Computed values

Task: estimate the HSE06 result for Pt2Fe5Pd in I4/mmm (remark: doubtful: it relaxed to a cell whose proportions differ from the given one's by over 8%).
Answer: near-Fermi-level density of states (DOS, window half-width ≈ 0.4 eV) 0.279 states/eV per atom, DOS spin polarization near E_F -26.34 %, highest Γ-point phonon frequency of the simulation cell 261.3 1/cm, largest local spin magnetic moment μ_spin 3.413 Bohr magnetons and PtPd3–PtFe3 mixing energy (Pm-3m endmembers as reference) -150.1 meV atom⁻¹